Computed values

We ran r2SCAN+U on Mg4Mn5V6O24 (I-4) (element: Mg) and found that its average binding energy of the Mg atoms is 6.66 eV atom⁻¹, its average potential vs. Mg metal for complete Mg removal is 3.33 V, its volume change upon magnesium uptake relative to the magnesium-free structure is 19.6 %, its energy above the convex hull of competing phases for the host emptied of all magnesium is 117 meV/atom and its hull distance of the fully Mg-depleted structure is 117 meV/atom.